Formula & Symmetry & Case & Method & Distance from F to its nearest atom (at the core, charge 0) [Å] & Löwdin charge of F (at the core, charge 0) [e] & Hirshfeld moment of F (at the core, charge 0) [μB] & Distance of its best site from the core's centre (charge 0) [Å] & Excess Voronoi volume of its best site in the clean core (charge 0) [%] \\
\hline
SiC & F-43m, #216 & F_i at the 90° C-core Shockley partial, Burgers vector 1/6⟨112⟩, line along ⟨110⟩, glide plane (111), core structure: glide set, with the double-period reconstruction, one defect per 12.3 Å of line & DFT-r2SCAN & 1.61 & -0.44 & 0.05 & 0.8 & 0.7 \\